First-principles data

| crystal | space group | system | functional | four-phonon contribution to the total scattering rate of heat-carrying phonons at 300 K (dispersion-corrected r2SCAN) [%] | phonon MFP at 50% of cumulative κL at 300 K from the Boltzmann transport equation with r2SCAN [nm] |
|---|---|---|---|---|---|
| HgCaSi | F-43m, No. 216 | temperature: 300 | r²SCAN+rVV10 | 50 | 25.0 |